Computed values

compound  symmetry  system  functional  remark  result
AlCl₃ adsorbate on gamma-TiAl(110) (Al termination) precovered with I at 6.6 nm⁻²  -  periodic surface cell of 1.37 square nanometres  RPBE//rev-vdW-DF2  the same calculation in rev-vdW-DF2 missed its lab check on clean surfaces; the surface itself rearranges; may include a further rebuilding of the surface  energy of adsorption (negative = exothermic) -0.09 eV
the gas-phase dissociative electron attachment e⁻ + AlMe(NMe2)2 → AlMe(NMe2) + NMe2⁻  -  -  CCSD(T)//ωB97X-D3(BJ)  not checked against measurements  minimum energy thermochemically required for the reaction at 0 K 3.47 eV
monoclinic ZrO2  P21/c  Os on Zr's site, charge +3, spin 1/2, about C1 symmetry, nucleus: O with 1 Os at 2.11 Å, 3 Zr at 2.22 to 2.35 Å and 2 O at 2.34 to 2.39 Å, 2.11 Å from the atom with the most spin  DD-PBE0 on HSE06 geometries  -  isotropic ¹⁷O hyperfine constant A<sub>iso</sub> 1.82 MHz; axial component of the ¹⁷O hyperfine tensor, (A∥ − A<sub>iso</sub>)/2 3.11 MHz; eQV_zz/h at the ¹⁷O nucleus -6.34 MHz; atomic spin population (Voronoi partitioning) -0.003 electrons
amorphous oxide of Ga and Zn in the atomic ratio 2:1  -  Ga atom (with a share of the trapped electrons; neighbours O at 1.88, 1.99, 2.09 and 2.12 Å; nearest metal Ga at 2.52 Å; 2.5 Å from the defect) at interstitial H (charge -1; as a hydroxyl; nearest metals Ga at 2.4 Å, Ga at 2.5 Å, Ga at 2.6 Å, Ga at 2.8 Å and Zn at 3.0 Å)  r²SCAN  not checked against measurements; a learned potential made the glass; metals trap two of the electrons; includes a lasting rearrangement of the glass; without the cell's charged background, about 0.2 eV higher per unit of positive charge; with the core hole its sign may differ  initial-state Ga 1s core-level binding energy shift relative to the Ga average in the defect-free film 0.09 eV; Ga 1s binding energy shift in the initial-state approximation, relative to the same atom without the defect 0.19 eV
monoclinic HfO<sub>2</sub>(001)/amorphous SiO<sub>2</sub> stack  -  Si atom (bonded to 4 O at 1.62 to 1.66 Å; 2.7 Å from the defect's centre; 4.4 Å into the amorphous SiO2 from the interface) at an O vacancy (charge +2; 6.2 Å into the amorphous SiO2 from the interface) in a stack  PBEsol ΔSCF on HSE06 geometries  atoms' shifts narrowly missed their lab check; one small model of the interface; includes a wider rearrangement of the stack; atoms move off their sites; the frozen core made Si's shifts 12% too large in test molecules  core-hole screening contribution to the Si 2p shift with respect to the same atom in the absence of the defect -0.07 eV
magnesium aluminum oxide spinel  -  interstitial titanium  r2SCAN with HSE06 band edges  a lower state may be missing; less sure for a partly filled d or f shell; the host's gap may be too narrow  transition level ε(+/2+) measured from the VBM 6.18 eV; transition level ε(+/2+) measured down from the CBM 1.00 eV; transition level ε(0/+) measured from the VBM 6.92 eV; transition level ε(0/+) measured down from the CBM 0.26 eV
anatase TiO<sub>2</sub> (I41/amd) containing 9.1×10²⁰ cm⁻³ substitutional Sb on Ti sites (3.12% site fraction)  -  periodic array of neutral dopants, at the undoped r2SCAN lattice  r²SCAN  the same calculation in HSE06 missed its lab check  change in optical m* on switching on spin-orbit coupling for the pristine host in the rigid-band approximation (RBA) at the same n-type carrier density 0.0 %
initially bare bixbyite Y<sub>2</sub>O<sub>3</sub>(111) surface at an adsorbed HBr coverage of 1.5 nm⁻²  -  1.94 nm² cell  r2SCAN+rVV10  -  Bader charge state (average net charge) of newly added H attached to 1 O 0.57 e; d(H-O), mean for added H bonded to 1 O 0.961 Å
Na<sub>2</sub>Si<sub>2</sub>O<sub>5</sub> glass  -  one H2 molecule, at one cell's lowest site, centred 2.38 Å from the nearest atom of the undisturbed glass, closest contact H to O 2.15 Å  rev-vdW-DF2 on r2SCAN+rVV10 geometries  not checked against measurements; a learned potential made the glass  gas insertion energy E<sub>ins</sub> (w.r.t. the free gas, negative for binding) -0.08 eV
clean InN(10-10)  -  reaction CBr4(g) → CBr3* + Br* (dissociative adsorption; CBr3 goes to the In atom and Br to the N atom) at two bonded surface atoms (bare In and bare N), 1.61 nm² cell  r2SCAN+rVV10  -  Bader partial charge of the reacting indium atom at the transition state 1.56 e; Bader partial charge of the reacting nitrogen atom at the transition state -1.22 e; Bader partial charge of the reacting carbon atom at the transition state -0.04 e; Bader partial charge of the reacting bromine atom at the transition state -0.01 e
GaP(001)-2×4 mixed-dimer surface, clean  -  reaction PH2C(CH3)3(g) → PHC(CH3)3* + H* (dissociative adsorption; PHC(CH3)3 goes to the Ga atom and H to the P atom) at the two atoms of one dimer (bare Ga and bare P), 2.36 nm² cell  transition-state theory on RPBE//r2SCAN+rVV10  r2SCAN+rVV10 missed its lab check on barriers  log10(k<sub>f</sub>/s⁻¹) at 400 °C starting from the adsorbed pre-reaction complex 6.9; log10(k<sub>f</sub>/s⁻¹) at 550 °C starting from the adsorbed pre-reaction complex 8.0; log10(k<sub>f</sub>/s⁻¹) at 700 °C starting from the adsorbed pre-reaction complex 8.8
clean Mo(110)  -  Hf atom (bonded to 4 N) of intact adsorbed Hf(NEtMe)4, coverage 0.65 per nm²  PBEsol ΔSCF on r2SCAN+rVV10 geometries  not checked against measurements; less sure for a transition metal in a compound  core-level Hf 4f7/2 binding-energy shift (relative to Hf bonded to 4 N in gaseous Hf(NEtMe)4, after adding the adsorbate-free surface's work function) 0.00 eV
α-Ga<sub>2</sub>O<sub>3</sub> (R-3c) with Ti/(Ti+Ga) = 3.12% (1.3×10²¹ cm⁻³)  -  periodic array of neutral dopants, at the undoped r2SCAN lattice, site symmetry 1  r²SCAN  the same calculation in HSE06 missed its lab check; another form is close in energy, and other methods may prefer it; dopant states pin the Fermi level, so the carrier count is an estimate  change in optical m* on switching on spin-orbit coupling for the pristine host in the rigid-band approximation (RBA) at the same n-type carrier density 0.0 %
clean Ni(111)  -  ordered monolayer of the phosphonic acid C12H24F3O3P (R-PO(OH)2 → RPO3H* + ½ H2, R = 12,12,12-trifluorododecyl), 3.21 molecules per nm², 1 per cell  rev-vdW-DF2  this kind of calculation missed its lab check; such changes were mostly too negative  coating-induced work function change -0.76 eV
AlAs  F-43m  Si on Al's site at the Al core of the 90° Shockley partial, Burgers vector 1/6⟨112⟩, line along ⟨110⟩, glide plane (111), core structure: glide set, with the double-period reconstruction, one defect per 16.1 Å of line  r²SCAN  -  nearest-neighbor distance of Si in bulk, q = +1 2.39 Å; Löwdin partial charge of Si in the bulk for the +1 charge state 0.41 e
shorted capacitor with a tetragonal PbTiO<sub>3</sub> (001) ferroelectric layer (P4mm) on SrRuO<sub>3</sub>(001) with SrO termination and under Ir(001)  -  17 cation planes thick, ending in TiO2, cubic perovskite SrRuO3 and fcc Ir strained to fit the film, abrupt single-domain model, polarized away from the top interface  RPBE on r2SCAN+rVV10 geometries  not checked against measurements; carriers spilled into the film in r2SCAN+rVV10, so barriers and fields reflect a pinned band edge, not the interface  E<sub>z</sub> in the film (+z along the out-of-plane polarization) -2.4 MV/cm
cuprite dicopper oxide  -  magnesium-for-copper substitution neighboring a copper-site vacancy, charge 0  r²SCAN  such values missed their lab check  mean initial-state O 1s binding energy shift of 4 atoms at 2.0 Å from the defect centre, relative to the pristine crystal -0.46 eV
HfSe<sub>2</sub>-supported ZrSSe layer (Se-Zr-S bottom to top) under the AbC AbC → AbC BcA sliding transition  -  sites lettered from the bottom, anions in capitals, strained to a common lattice  DFT-LDA  not checked against measurements; rough, as the gap is nearly or fully closed; the LDA lacks long-range dispersion  interlayer binding energy for AbC AbC stacking 14.67 meV/Å²
amorphous oxide of Ga and Zn in the atomic ratio 1:1  -  Ga atom (bonded to 4 O; 3.25 Å from the defect) at an O vacancy (charge 0; the missing O was bonded to 2 Ga and 1 Zn; nearest metals Ga at 1.2 Å, Ga at 1.6 Å, Zn at 2.1 Å, Zn at 2.8 Å and Ga at 3.2 Å)  r²SCAN  not checked against measurements; a learned potential made the glass; with the core hole its sign may differ  initial-state Ga 1s core-level binding energy shift relative to the Ga average in the defect-free film 0.29 eV; Ga 1s binding energy shift in the initial-state approximation, relative to the same atom without the defect -0.13 eV
HfZrO4  Pc  La on Zr's site next to W on Hf's site, polar orthorhombic phase, Hf and Zr in alternate (001) planes, charge -2, spin 3/2, about C1 symmetry, nucleus: W with 6 O at 2.05 to 2.21 Å, part of the defect and with the most spin  r2SCAN on HSE06 geometries  transition-metal guests' couplings missed their lab check; the orbital term is left out, and may be large; the isotropic part lacks core polarization; in a test radical the isotropic part was over 25% off the all-electron value  anisotropic ¹⁸³W hyperfine coupling constant b (A∥ = a + 2b) -2.49 MHz
4H-SiC  P63mc  W on C's site, 4H polytype, hexagonal (h) C site, charge +2, W relaxed off the site, like an interstitial beside a vacancy, no free-carrier scattering, 1e20 defects/cm³  HSE06 (partly with r2SCAN force constants) + T-matrix and Boltzmann transport  the same calculation in r2SCAN missed its lab check on dopants that give free carriers; from a small supercell, whose images affect the defect strongly  mean phonon-defect scattering rate τ⁻¹ at 2 THz from the mass perturbation V<sub>M</sub> alone 4.3 ns⁻¹; mean phonon-defect scattering rate τ⁻¹ at 3 THz from the mass perturbation V<sub>M</sub> alone 52 ns⁻¹; mean phonon-defect scattering rate τ⁻¹ at 4 THz from the mass perturbation V<sub>M</sub> alone 690 ns⁻¹; mean phonon-defect scattering rate τ⁻¹ at 6 THz from the mass perturbation V<sub>M</sub> alone 140 ns⁻¹; mean phonon-defect scattering rate τ⁻¹ at 8 THz from the mass perturbation V<sub>M</sub> alone 64 ns⁻¹; mean phonon-defect scattering rate τ⁻¹ at 12 THz from the mass perturbation V<sub>M</sub> alone 79 ns⁻¹
NH<sub>2</sub>,H-passivated AlN(10-10) (1 NH<sub>2</sub> per outermost Al, 1 H per outermost N)  -  recoil ejection of H from the surface, kick along the outward normal to the H atom, which has 1 H-N bond to the surface and is outermost, 0.93 nm² cell at 0 K  r²SCAN  not checked against measurements  energy to remove a neutral H atom to infinity without relaxation 4.99 eV
Cu (copper)  Fm-3m  ordered alloy formed by replacing 1 out of every 16 Cu atoms with As, neutral Cu15As cell of symmetry Im-3m, in tension along [110], other stresses relaxed  r²SCAN  -  dilatation at 1% applied strain in tension 0.3 %; dilatation at 2.5% applied strain in tension 0.7 %; dilatation at 5% applied strain in tension 1.2 %; dilatation at 6.2% applied strain in tension 1.3 %; dilatation at 7.5% applied strain in tension 1.4 %; dilatation at 8.8% applied strain in tension 1.5 %
reaction HfCp(NH)Cl2* → HfCpNCl2* + H* on Hf/N-terminated HfN(100)  -  -  harmonic transition-state theory on r2SCAN+rVV10//rev-vdW-DF2  the same calculation in rev-vdW-DF2 missed its lab check on barriers; the barrier may be too low, as DFT didn't follow the whole path  log10(k<sub>1</sub>/s⁻¹), forward step, T = 200 °C -0.9; log10(k<sub>1</sub>/s⁻¹), forward step, T = 300 °C 1.6; log10(k<sub>1</sub>/s⁻¹), forward step, T = 400 °C 3.4; 300 °C reverse rate constant per site at unit coverages, log10(k/s⁻¹) 2.9
amorphous phase of In-Ga-Zn-O with 3:2:1 cation stoichiometry  -  Ga atom (bonded to 4 O; 3.13 Å from the defect) at an O vacancy holding one H (charge -1; as H on metal; the missing O was bonded to 1 In, 1 Ga and 1 Zn; nearest metals In at 1.7 Å, Ga at 1.8 Å, Ga at 2.7 Å, Ga at 3.1 Å and In at 3.7 Å)  r²SCAN  not checked against measurements; a learned potential made the glass; metals trap two of the electrons, and in HSE06 such forms are almost never as stable as charge +1; includes a lasting rearrangement of the glass; without the cell's charged background, about 0.2 eV higher per unit of positive charge; with the core hole its sign may differ  initial-state Ga 1s core-level binding energy shift relative to the Ga average in the defect-free film -0.43 eV; Ga 1s binding energy shift in the initial-state approximation, relative to the same atom without the defect -0.30 eV
gas-phase formation of TiH<sub>4</sub> and BH<sub>2</sub>I from TiH<sub>3</sub>I and BH<sub>3</sub> via ligand exchange  -  -  collision-limit rate theory on ωB97M-V//ωB97X-D3(BJ)  not checked against measurements; no saddle was found, and the real rate may be far lower; the pair may be trapped as a complex  log₁₀ of an upper limit to the reaction efficiency per collision at 100 °C in the high-pressure limit -16.8; log₁₀ of an upper limit to the reaction efficiency per collision at 200 °C in the high-pressure limit -13.3; log₁₀ of an upper limit to the reaction efficiency per collision at 300 °C in the high-pressure limit -11.1; log₁₀ of an upper limit to the reaction efficiency per collision at 400 °C in the high-pressure limit -9.5
the reaction Ir(PF3)* → Ir* + PF3* on Si-terminated IrSi(011) (axes b < a < c) precovered with 10.2 P per nm²  -  1.57 nm² cell  harmonic transition-state theory on r2SCAN+rVV10//rev-vdW-DF2  the same calculation in rev-vdW-DF2 missed its lab check on clean surfaces' barriers  log10(k<sub>1</sub>/s⁻¹), forward step, T = 200 °C -6.7; log10(k<sub>1</sub>/s⁻¹), forward step, T = 300 °C -3.1; log10(k<sub>1</sub>/s⁻¹), forward step, T = 400 °C -0.6
adsorbed NbBr<sub>5</sub> on Si-terminated NbSi<sub>2</sub>(10-12) carrying 5.2 pre-adsorbed I per nm²  -  1.53 nm² cell  optB88-vdW//rev-vdW-DF2  the same calculation in rev-vdW-DF2 missed its lab check on clean surfaces; an adsorbed state may be short-lived  energy of adsorption (negative = exothermic) -1.07 eV
tungstenite (tungsten disulphide)  P6<sub>3</sub>/mmc  chlorine-for-sulfur substitution neighboring interstitial hydrogen, 2H polytype, at the measured lattice, charge -1, Cs symmetry, local vibrational mode: the 4th highest of 5, mostly of atoms other than the defect's H, in a phonon gap  r²SCAN  its lab check passed, but had no case like this  harmonic LVM isotope shift, ³⁷Cl substituted for ³⁵Cl at one Cl 2.06 Å from the defect's H -6.0 cm-1
amorphous phase of In-Ga-Zn-O with 2:1:1 cation stoichiometry  -  O atom (bonded to 3 In and 1 Zn; to 2 In and 1 Zn without the defect; 3.20 Å from the defect) at an O vacancy with one H 2.6 Å away (charge -1; as H on metal; the missing O was bonded to 1 In, 1 Ga and 2 Zn; the metals nearest to the vacant site are Ga at 1.6 Å, In at 1.7 Å, Zn at 2.2 Å, Zn at 2.3 Å and Zn at 3.6 Å)  HSE06 on r2SCAN geometries  such values missed their lab check; a learned potential made the glass; metals trap two of the electrons, and in HSE06 such forms are almost never as stable as charge +1  electric quadrupole coupling constant C_Q of the O-17 nucleus 4.39 MHz
wet-etch step in which aqueous HF<sub>2</sub>⁻ breaks the Ti-O bond of the TiO<sub>2</sub> cluster model Ti(OH)<sub>2</sub>F-OTi(OH)<sub>3</sub>  -  3 further explicit waters, etchant at 1 mol/L, a path on which the metal first binds the new group  ωB97M-V/SMD//B3LYP-D4  this method missed its lab check; includes the metal's uptake of water; the metal may hold too few waters; forms with a further bridge, which can be much lower, were left out  G<sub>rel</sub> of the reactant complex (RC) at 25 °C, with the infinitely separated reactants set to zero -12.2 kJ/mol; G<sub>rel</sub> of the 1st TS (forming Ti–F bond, 25 °C, zero at separated reactants) -1.2 kJ/mol; ΔG(INT1) at 25 °C relative to separated reactants (scissile bond intact, incoming non-water ligand coordinated to the metal) -46.8 kJ/mol; Gibbs free energy of TS2 (Ti–F bond formation) relative to the separated reactants at 25 °C -22.0 kJ/mol; ΔG(separated reactants → Int2) at 25 °C, with the bond still intact and a new ligand other than water on the metal -77.4 kJ/mol; free energy at 25 °C of the third activated complex (cleavage of the Ti-O bond) with the separated reactants taken as zero -23.3 kJ/mol
amorphous oxide of In and Ga in the atomic ratio 1:5  -  O atom (bonded to 3 Ga; 3.72 Å from the defect) at interstitial H (charge -1; as H on metal; nearest metals Ga at 1.6 Å, Ga at 1.7 Å, Ga at 2.7 Å, Ga at 3.1 Å and Ga at 3.1 Å)  LAK on r2SCAN geometries  such values missed their lab check; a learned potential made the glass; usually not the lowest form at this charge  electric quadrupole coupling constant C_Q of the O-17 nucleus 5.80 MHz